With GFN1-xTB (tight binding), we obtain for ZrSi3C2Ge2 (R3m, rhombohedral) (at 12 GPa) a volume of 15.0 Å³/atom.